First-principles data

rock-salt ThN was studied in PBEsol, where its ω$_{log}$ equals 23.7 meV, its intrinsic London penetration depth equals 36 nm, its clean-limit coherence length equals 612 nm, its superconducting gap variation over the Fermi surface equals 43 % and its λ⟨ω²⟩ equals 430 meV².